Computed values

| Compound | Symmetry | Case | Theory | Remark | Specific surface energy [J m-2] | expt. |
|---|---|---|---|---|---|---|
| NbW2 (010) surface | Cmmm | 6.8 Å thick film | RPBE | doubtful: it includes the strain energy of another functional's geometry | 2.8 | - |
| Cd5S4Se | R3m | (11-20) surface, 8.3 Å film | Stillinger-Weber (force field) | - | 0.9 | - |
| delafossite CuYO2 (11-20) surface | R-3m | 7.0 Å thick film | DFT (PBEsol) | - | 1.0 | - |
| Ti5Te4 (001) surface | I4/m | 7.4 Å thick film | optB88-vdW | doubtful: it includes the strain energy of another functional's geometry | 1.2 | - |
| TiIrO4 | Cmmm | (010) surface, 9.8 Å film | MACE-MPA-0 (machine-learned potential) | - | 0.6 | - |
| Sc3AlN4 | C2/m | (010) surface, 4.6 Å film | optB88-vdW | doubtful: it includes the strain energy of another functional's geometry | 3.3 | - |
| WTi3C4 | R-3m | (11-20) surface, 6.1 Å film | PET-MAD-S 1.6 (machine-learned potential) | - | 3.5 | - |
| Co2GaSn (110) surface | P4/mmm | 6.4 Å thick film | SevenNet-0 (machine-learned potential) | - | 1.0 | - |
| Sc2InN3 | C2/m | (100) surface, 6.8 Å film | DFT (PBEsol) | - | 1.1 | - |
| W (111) surface | - | 22.8 Å thick film | rVV10 | doubtful: it includes the strain energy of another functional's geometry | 3.8 | W (Im-3m): mean surface energy = 2.9 J/m² (crystal-vapor) |
| TiO2 (010) surface | Pnma | 5.5 Å thick film | PET-MAD-S 1.6 (machine-learned potential) | - | 0.5 | TiO2 (rutile, P42/mnm): mean surface energy = 2.2 J/m² (calorimetry) |
| Cu3Au-type TiZn3 (111) surface | - | 6.7 Å thick film | PET-OMat-S (machine-learned potential) | - | 1.4 | - |